Calculated properties

trigonal Br6RbScZn in P312; hybrid DFT (HSE06); ΔHf: -1.67 eV per atom
CdZnS2 in Cm; DFT-PBEsol; ΔHf: -0.73 eV per atom
triclinic Cd2SSe2TeZn2 in P1; GAM (remark: doubtful: it includes the strain energy of another functional's geometry); ΔHf: -0.44 eV per atom
CuAu4Sn in C2/m; DFT-PBEsol; ΔHf: -0.05 eV per atom
tetragonal LiNaO4Se in I-4; hybrid DFT (HSE06); ΔHf: -1.45 eV per atom
rhombohedral ordered InP0.6Sb0.4 in R3m; DFT-PBEsol; ΔHf: -0.10 eV per atom
cubic HfS2 in Fd-3m; DFT (LDA) (remark: doubtful: it includes the strain energy of another functional's geometry); ΔHf: -1.76 eV per atom
orthorhombic In5Ti3 in Pmmm; hybrid DFT (HSE06); ΔHf: -0.15 eV per atom
orthorhombic Au2BiIn in Pmmn; hybrid DFT (HSE06); ΔHf: -0.14 eV per atom
TiW2Pt in Ama2; mBEEF; ΔHf: -0.34 eV per atom
orthorhombic ordered Ta0.5Nb0.5Bi in Pmm2; PET-MAD-S 1.6 (machine-learned potential); ΔHf: 0.35 eV per atom
cubic AsILi6O5 in F-43m; DFT (LDA); ΔHf: -2.01 eV per atom
monoclinic Bi4CaSrZn4 in C2/m; hybrid DFT (HSE06); ΔHf: -0.40 eV per atom
tetragonal Ag2HgSe4Sn in I-42m; DFT (LDA); ΔHf: -0.18 eV per atom
orthorhombic NbSi4Ti in F222; rev-vdW-DF2; ΔHf: -0.50 eV per atom
rhombohedral CdInPSe in R3m; GAM; ΔHf: -0.28 eV per atom
tetragonal MnNb2 in I4/mcm; hybrid DFT (HSE06); ΔHf: 0.36 eV per atom
triclinic As3HgMgPSn2 in P1; DFT-PBEsol; ΔHf: -0.14 eV per atom
orthorhombic O5P2 in Fdd2; DFT-PBEsol; ΔHf: -2.03 eV per atom; vs lab value: formation enthalpy = -3096 kJ/mol for P4O10 (orthorhombic, 298 K)
rhombohedral AgBrO2Sr2 in R-3m; SevenNet-l3i5 (machine-learned potential); ΔHf: -2.03 eV per atom
tetragonal Al2PtV in P4/mmm; vdW-DF2; ΔHf: -0.59 eV per atom
tetragonal NiYZr2 in P4mm; hybrid DFT (HSE06); ΔHf: -0.16 eV per atom
orthorhombic O2SnSr in Pmmn; DFT-PBEsol; ΔHf: -2.05 eV per atom
monoclinic AgPdPt3 in C2/c; BLYP (remark: doubtful: it includes the strain energy of another functional's geometry); ΔHf: 0.08 eV per atom